Simulation summary

OH-terminated m-HfO2(-111) (terminal OH: 2.3 nm⁻², bridging OH: 2.3 nm⁻²), surface Hf atom (bonded to 6 O, and to N of the adsorbate; 1.8 Å below the adsorbate-free surface's top heavy atom; one of 2 alike) beside the adsorbed product of the step O-Hf(NEtMe)3* + O3 → O-Hf(NEtMe)2(NMeCHMe-OOOH)* (earlier: Hf(NEtMe)4 binds at O-H and loses NEtMe as HNEtMe), 0.76 nm⁻² coverage by r²SCAN ΔSCF on r²SCAN+rVV10 geometries (remark: its lab check passed, but had no case like this; its calibration, in a metal, may not carry over; the product may have lower forms; less sure for a transition metal in a compound) -> Hf 4f7/2 core-electron binding energy (CEBE) from the adsorbate-free substrate's vacuum level on a scale anchored to one measured line 21.35 eV